Computed values

AlSc (space group Pm-3m), Co diffusing by the vacancy mechanism, substitutional on the Sc site, paired with V_Sc
functional: optB86b-vdW on r2SCAN geometries
m_Co at the TS: 0.45 μ_B